DFT results

Within r²SCAN, Sn-doped monoclinic Hf0.5Zr0.5O2 (P21/c) with 6.25% of cation sites substituted (clamped to the polar phase's (001) plane at +2% biaxial strain, in its own lowest orientation, one quasi-random Hf15Zr15Sn2O64 cell) (remark: not checked against measurements) is found to have an energy relative to the polar orthorhombic Pca2_1 film of -79.5 meV per formula unit.
Within r²SCAN, a Ge dangling bond with three Ge back-bonds in the near-interface region of Ge(111) covered by GeO2 (1.0 Å into the Ge from interface 1, total charge 0, reaction: Ge• + H2 → Ge-H + H) (remark: one path at one site in one model; may include a change elsewhere in the stack; not checked against measurements) is found to have a reaction energy for infinitely separated reactants and products of 1.59 eV.
the H3PO4/H3O⁺ pathway for Si–O cleavage of the SiO_xN_y model cluster Si(NH2)2(OH)-OSiH3 in water (3 further explicit waters, etchant at 1 mol/L, its parts already together, associative path) was studied in r2SCAN-D4/SMD//B3LYP-D4 (remark: this method missed its lab check; in ωB97M-V/SMD it lies below a neighboring minimum, so is no barrier from that side), where its G(TS4) − G(separated reactants) for H transfer at 25 °C equals -38.1 kJ/mol, its G(TS6) − G(separated reactants), H transfer, 25 °C equals -85.3 kJ/mol and its Gibbs free energy of TS7 relative to separated reactants (H transfer, 25 °C) equals -67.1 kJ/mol.
Within HSE06, In on Al's site near the interface of amorphous Al2O3 on amorphous In3GaZn2O8 (1.0 Å into the amorphous Al2O3 from interface 2, at a site bonded to 5 O) (remark: one site in one model) is found to have a net spin moment of the cell at charge 0 of 0.00 μB, a minimum bond length at the In atom (In–O bond), charge state 0 of 2.059 Å and an atomic charge of In in the intrinsic atomic orbital basis, charge state 0 of 1.30 e.
Within r2SCAN+rVV10, the reaction Si-O + HBr → Si-Br + H-O of one molecule with one Si-O bond in amorphous Hf2Si2O5N2 (at one 1.67 Å bond picked as typical, with the attacked Si bonded to 2 O and 2 N, and the leaving O to 2 Si at an angle of 129° to the bond) (remark: a learned potential made the glass; other bonds change too) is found to have a zero-point contribution to the precursor-state energy (referenced to the gas-phase molecule and pristine glass) of 0.07 eV and a reaction-energy zero-point correction ΔZPE (free gas and pristine glass as reference) of 0.15 eV.
V_GaH_3 near the interface of amorphous Al2O3 on amorphous InGaZnO4 (2.2 Å into the amorphous InGaZnO4 from interface 1) was studied in HISS (remark: one site in one model; shallow levels aren't counted; the passivant doesn't stay bonded at the defect; the defect moves or rebonds away from this site; includes a wider rearrangement of the stack; a more oxidized form may be more stable; its depth differs with its charge), where its equilibrium charge state for EF = E_VBM of a-InGaZnO4 equals 4 e and its stable charge state with the Fermi level at the conduction band minimum of a-InGaZnO4 equals 0.00 e.
Within HSE06//r2SCAN+rVV10, fluorinated anatase TiO2(101) (5.2 nm⁻² terminal F, 5.2 nm⁻² bridging F) after O→F exchange of 1.7 O nm⁻², 2 F per O (1.16 nm² cell) (remark: a rebuilt layer, which a real surface needn't reach) is found to have a change in the vacuum level from the unmodified surface, with potentials aligned deep in the slab of 0.09 eV.
The etch step *OH + *OH → *O + H2O(g) (H2O forming from OH and a neighbouring OH; once the site has reacted with 2 HCl) on pristine TiO2-terminated (001) facet of SrTiO3 in its tetragonal phase (1.21 nm² cell) was studied in rev-vdW-DF2//r2SCAN+rVV10 (remark: not checked against measurements; the initial surface may have a lower form), where its overall reaction energy to the desorbed products equals 1.73 eV and its reaction energy excluding product desorption equals 0.65 eV.
V_O defect in the interface region of a-La2O3 on a-HfO2 (5.2 Å into the amorphous HfO2 from interface 2, at a site bonded to 3 Hf) was studied in HSE06 (remark: one site in one model; the glass itself may hold the carrier; not converged with the cell's size; this method missed its lab check; includes rebonding), where its vertical defect level above the valence band edge of amorphous La2O3, charge state 0 to -1 equals 4.82 eV, its Franck-Condon relaxation energy in charge state -1 after the vertical transition from 0 equals 0.74 eV, its vertical defect level above the valence band edge of amorphous La2O3, charge state -1 to 0 equals 2.87 eV, its Franck-Condon relaxation energy in charge state 0 after the vertical transition from -1 equals 1.21 eV and its configuration coordinate displacement ΔQ for the 0/-1 transition equals 19.2 amu^½ Å.
an individual Al atom on an uncovered TiC(100) substrate was studied in r2SCAN+rVV10 (remark: this method missed its lab check on metal adatoms), where its energy of adsorption from the free atom (negative for stable adsorption) equals -2.902 eV.
Ge on Se's site in orthorhombic Sb2Se3 (Pnma) (on the 4c site with 3 Sb neighbours at a mean 2.87 Å) was studied in HSE06, where its nearest-neighbour distance dNN of Ge (neighbour: Sb), charge -2 equals 2.71 Å and its off-center displacement of Ge (charge state -2) equals 0.23 Å.
Within r2SCAN+rVV10, the reaction Si-H + NH3 → Si-NH2 + H2 of one molecule with one Si-H bond in silicon-rich hydrogenated amorphous silicon nitride (SiN:H) with 13% H (modelled as Si52N56H16) (mean over 3 typical bonds) (remark: barely checked against measurements; the glass is a bond-switching model; probably about 0.2 eV too low, to judge by coupled cluster on molecules; at some sites a higher saddle may lie on the way) is found to have a transition-state energy relative to the gas-phase molecule and pristine glass of 1.41 eV.
Li on Be's site in wurtzite BeO (P63mc) (net spin 1 μB at charge 0 and 0 μB at charge -1) was studied in HISS (remark: this method missed its lab check), where its ε(-1/0) − Ev equals 1.40 eV and its Ec − ε(-1/0) equals 9.44 eV.
the formation of Al(SiHCl2)(CH3)2 from Al(CH3)2Cl and SiHCl via gas-phase insertion was studied in ωB97X-D3(BJ), where its internuclear distance R(Al-Cl) of the ruptured bond in the reaction product equals 3.61 Å, its Mayer bond index for the cleaved Al-Cl bond in the product equals 0.05, its length of the new aluminum–silicon bond in the reaction product equals 2.44 Å, its Mayer bond order (MBO) of the newly formed Al–Si bond in the product equals 0.80, its length of the new silicon–chlorine bond in the reaction product equals 2.08 Å and its Mayer bond order (MBO) of the newly formed Si–Cl bond in the product equals 1.08.
Within r²SCAN, an ordered substitutional alloy with Al occupying 1/8 of the In sites in InP (F-43m, #216) (neutral In7AlP8 cell of symmetry F-43m, in tension along [111], other stresses relaxed) is found to have a transverse strain perpendicular to the loading direction and to [1-10] at 15% tensile strain of -2.0 %, a transverse strain perpendicular to the loading direction and to [1-10] at 16.3% tensile strain of -2.0 %, a transverse strain perpendicular to the loading direction and to [1-10] at 17.5% tensile strain of -2.0 %, a transverse strain perpendicular to the loading direction and to [1-10] at 18.8% tensile strain of -1.9 % and a transverse strain perpendicular to the loading direction and to [1-10] at 20% tensile strain of -1.8 %.
Within optB88-vdW//rev-vdW-DF2, H elimination from adsorbed SiH2I2 to adsorbed SiHI2 on Si-terminated PtSi(011) (lattice axes b < a < c) carrying 5.1 F/nm² (1.58 nm² cell) (remark: the same calculation in rev-vdW-DF2 missed its lab check on clean surfaces' barriers; it may split as it lands) is found to have a forward activation barrier from the adsorbed reactant of 0.54 eV.
the Mo/o-ZrO2/Mo stack in short circuit ((001)-oriented Pca2_1 film, (110)-oriented metal) (8 cation planes thick, bcc Mo strained to fit the film, abrupt single-domain model, polarization counted from cubic fluorite, with 1/2 F added for each outermost cation at its top interface, polarized toward the top interface) was studied in r2SCAN+rVV10 (remark: not checked against measurements), where its polarization along the film normal for the mid-film structure at zero electric field, with respect to cubic fluorite equals 54.8 μC cm⁻², its electric flux density D at mid-thickness of the film equals 55.1 μC cm⁻², its εzz at the film center (relative to bulk at the same in-plane lattice) equals -0.1 % and its mean cation–anion relative polar displacement along the plane normal in the bulk equals 0.29 Å.
atomic N adsorbed on bare 4H-SiC(11-20) (coverage 0.93 per nm²) was studied in r2SCAN+rVV10 (remark: a bond of the surface opens), where its surface deformation energy equals 2.33 eV, its adsorbate-slab interaction energy, excluding deformation energies equals -6.79 eV, its nonlocal dispersion component of E_ads equals -0.09 eV, its ΔZPE_ads equals 0.11 eV and its top harmonic vibrational wavenumber of the adsorbate equals 1031 cm⁻¹.
Within RPBE ΔSCF on r2SCAN+rVV10 geometries, a surface Ru atom (bonded to 9 Ru, and to F of the adsorbate; 1.2 Å below the adsorbate-free surface's top heavy atom) beside intact adsorbed CF2 on Ru(0001), with a quarter layer of O in hcp hollows (2×2) (coverage 0.99 per nm²) (remark: its lab check passed, but had no case like this; at best metastable, as a reacted form is lower) is found to have a Ru 3d5/2 binding energy (referenced to the Fermi level, calibrated to one measured line) of 279.58 eV and a ΔEB(Ru 3d5/2) relative to the substrate line of -0.41 eV.
Within r2SCAN ΔSCF, the (Ge_Zr–Ti_Zr) defect complex in monoclinic ZrO2 (charge 0, atom: Ti with 6 O at 1.84 to 2.31 Å, part of the defect) (remark: such values missed their lab check, which had only other elements) is found to have a Ti 2p XPS chemical shift vs. Ti on the Zr site (q = 0) of -0.13 eV, an initial-state term of ΔEB(Ti 2p) (reference: Ti on the Zr site, defect charge 0) of -0.20 eV and a final-state component of the Ti 2p CLS (vs. Ti_Zr with q = 0) of 0.07 eV.
the gas-phase oxidative addition NiCl2 + SiHCl3 → NiH(SiCl3)Cl2 was studied in r2SCAN-D4//ωB97X-D3(BJ) (remark: the same calculation in ωB97M-V missed its lab check on transition metals' reaction enthalpies; a species has a lower, rearranged form; a species has a lower isomer; a species is a high-lying quintet, not what would really form), where its enthalpy change of the reaction at 298 K equals 268.1 kJ/mol.
Within r2SCAN + transition-state theory, interstitial H in a non-crystalline Al-Sn-Zn mixed oxide (Al:Sn:Zn = 1:2:4 by moles of metal) (mean over sites) (remark: a learned potential made the glass; not checked against measurements; in r2SCAN it would probably ionise first at some sites; leaves out hops that are too fast for the theory, which lowers the mean) is found to have a common logarithm of the jump frequency in s⁻¹ for the lowest-barrier H migration step among metal cations, charge state -1, at 100 °C of 3.2, a common logarithm of the jump frequency in s⁻¹ for the lowest-barrier H migration step among metal cations, charge state -1, at 250 °C of 6.0 and a common logarithm of the jump frequency in s⁻¹ for the lowest-barrier H migration step among metal cations, charge state -1, at 400 °C of 7.6.
a Ga2SSe bilayer of GaSe-type layers in AbbA BccB stacking, the lower layer S-Ga-Ga-Se and the upper Se-Ga-Ga-S from the bottom (sites lettered from the bottom, anions in capitals) was studied in optB86b-vdW (remark: not checked against measurements; sensitive to the choice of valence shells), where its interlayer gap Δz between the interfacial atomic planes equals 3.247 Å.
the elementary step Pt(CH2CHCH2)2* + O* → Pt(CH2CHCH2)(CH2CHCH)* + OH* on Pt(111) was studied in rev-vdW-DF2 (remark: this method missed its lab check), where its activation barrier with respect to the separately adsorbed reactants equals 1.30 eV.